- Ti12Si17As7 (#38): DFT (r2SCAN) E_f -0.60 eV per atom
- Y4Ta12O35Se (Cm): r²SCANh E_f -3.23 eV per atom
- MoRh2Pt6 (P-31m): DFT (r2SCAN) E_f -0.16 eV per atom
- Ni2CoSi (P4/mmm): DFT (r2SCAN) E_f -0.33 eV per atom
- Sc2VTe3 (#193): r²SCAN+rVV10 E_f -1.09 eV per atom
- MoO3 (#7): DFT (r2SCAN) E_f -2.04 eV per atom; vs measured: MoO3 (Pnma): formation enthalpy = -1.953 eV/atom
- Sc6S7 (P-3): r²SCAN+rVV10 E_f -2.15 eV per atom
- CaMgTeSe (#11): r²SCAN+rVV10 E_f -1.64 eV per atom